DFT results

r²SCAN run on amorphous ternary oxide containing gallium and zinc in a mole ratio of 2 to 1, Zn atom (bonded to 4 O; 2.09 Å from the defect) at an O vacancy with one H 3.5 Å away (charge -1; as H on metal; the missing O was bonded to 2 Ga and 1 Zn; the metals nearest to the vacant site are Ga at 1.3 Å, Ga at 1.8 Å, Zn at 2.1 Å, Ga at 3.2 Å and Ga at 3.5 Å) (remark: such values missed their lab check; a learned potential made the glass; metals trap two of the electrons) finished: ⁶⁷Zn quadrupole coupling constant (C_Q) = -17.9 MHz, quadrupolar asymmetry parameter ηQ = 0.56
PBEsol on rescaled r2SCAN geometries (VASP) run on Al₃Sc (No. 221), Nb solute atom at an Al lattice site, coherent TB on (111),, mirror twin, relative to the corresponding bulk site (remark: not checked against measurements; the reference site may not be converged) finished: E_seg (0.0 Å from the fault midplane, coordinated by 8 Al + 4 Sc) = -0.033 eV, E_seg (2.3 Å from the fault midplane, coordinated by 8 Al + 4 Sc) = -0.063 eV